We ran r²SCAN+rVV10 on the reaction As-As + H2O → As-OH + H-As of one molecule with one As-As bond in As2Se3 (amorphous) (at one 2.55 Å bond picked as typical, with the attacked As bonded to 2 Se and 1 As, and the leaving As to 2 Se and 1 As at angles of 101° and 103° to the bond, in the product) (remark: a learned potential made the glass; the attacked bond doesn't fully break) and found that its Bader charge on the attacked As atom is 0.99 e, its Bader charge on the leaving As atom is 0.59 e, its QTAIM charge of the molecule's O atom is -1.21 e and its Bader effective charge of the H atom that undergoes transfer is -0.20 e.